First-principles data

When the reaction Ga-O + NH3 → Ga-NH2 + H-O of one molecule with one Ga-O bond in amorphous phase of InGaZnO4 (at the bond with the lowest-energy activated complex found) is calculated with r2SCAN on r2SCAN+rVV10 geometries (remark: barely checked against measurements; a learned potential made the glass; probably about 0.2 eV too low, to judge by coupled cluster on molecules; the search is unsure in glasses with a metal; includes the molecule's move from another atom, where it may react more easily), the ΔE‡ relative to the molecule's lowest minimum beside the bond is 1.04 eV.

We ran r2SCAN on HSE06 geometries on mercury substituting for silicon in β-silicon nitride (charge +1, spin 3/2, about C1 symmetry, nucleus: Si with 4 N at 1.71 to 1.75 Å, 4.2 Å from the atom with the most spin, mean of 2 alike) (remark: the ground state is unsure) and found that its site spin magnetisation (Voronoi-cell integration) is -0.003 electrons.

We ran HSE06 ΔSCF on r2SCAN+rVV10 geometries on a surface Hf atom (bonded to 5 O and N, and to O of the adsorbate; 1.2 Å below the adsorbate-free surface's top heavy atom) beside the adsorbed product of the step N-H* + MoO2Cl2 → N-MoO2Cl* + HCl on aminated monoclinic HfO2(001), with 3.8 bridging NH2 and 3.8 bridging OH per nm² (coverage 0.95 per nm²) (remark: its lab check passed, but had no case like this; the surface is metastable, as it has a lower form; the product may have lower forms; less sure for a transition metal in a compound) and found that its ΔBE(Hf 4f7/2) vs. the substrate peak is -0.06 eV.

We ran optB86b-vdW on a bilayer of BiTeI (Te-Bi-I from the bottom) on BiTeI (I-Bi-Te from the bottom) in AcB CbA stacking (registry given bottom first, anions in caps) (remark: not checked against measurements) and found that its frequency of the shearing vibration between rigid layers is 10.7 1/cm and its layer-breathing mode (LBM) frequency for rigid layers is 22.3 1/cm.

We ran rev-vdW-DF2 on CH3N(CH3)CH2CH2N(CH2)CH2 adsorbed on Co/Si-terminated CoSi2(110) (remark: this method missed its lab check) and found that its formation energy referenced to gas-phase CH4, NH3 and H2 is 4.94 eV.

When SiHCl3* → SiHCl2* + Cl* on the Si-terminated tetragonal WSi2(112) surface with 9.6 CO/nm² preadsorbed (1.24 nm² surface supercell) is calculated with optB88-vdW//rev-vdW-DF2 (remark: the same calculation in rev-vdW-DF2 missed its lab check on clean surfaces' barriers; the layer has a lower arrangement that the search missed; the surface itself rearranges; counts from the reactant's rearranged layer; the top may be too high, as its layer is in a higher form than the reactant's; the search may have missed a lower arrangement of the layer; may include a further rebuilding of the surface; the layer is metastable), the transition-state energy relative to the gas-phase reactant is 0.48 eV.

We ran rev-vdW-DF2 on CH2CH2I adsorbed on Ir(111) precovered with 7.8 CO per nm² (1.03 nm² cell) (remark: the layer rearranges into a higher form than its reference, and a lower one may exist) and found that its net QTAIM charge on the adsorbate is 0.25 e, its work function shift upon adsorption is -0.74 eV and its highest harmonic wavenumber of the adsorbate is 3082 1/cm.

When N on O's site with added H (charge 0; 0.7 Å into the amorphous InGaZnO4 from the interface; nearest its centre are N at 0.5 Å, H at 0.5 Å and Zn at 2.1 Å) in a stack of amorphous Al2O3/amorphous InGaZnO4 heterostructure is calculated with PBEsol on HSE06 geometries (remark: atoms' shifts narrowly missed their lab check; one small model of the interface; includes a wider rearrangement of the stack), the change in initial-state Zn 2p binding energy caused by the defect at one atom 2.1 Å from its centre is 0.63 eV, the change in initial-state Ga 2p binding energy caused by the defect at one atom 2.2 Å from its centre is 0.17 eV, the mean defect-induced chemical shift of the aluminum 2p binding energy (initial state, 2 atoms at 2.3 Å from the defect centre) is 0.11 eV, the change in initial-state O 1s binding energy caused by the defect at one atom 2.3 Å from its centre is -0.36 eV, the defect-induced initial-state O 1s binding-energy shift for one atom 2.7 Å from the defect center (lower-valued of 2 site types at that distance) is -0.04 eV and the defect-induced initial-state O 1s binding-energy shift for one atom 2.7 Å from the defect center (higher-valued of 2 site types at that distance) is 0.17 eV.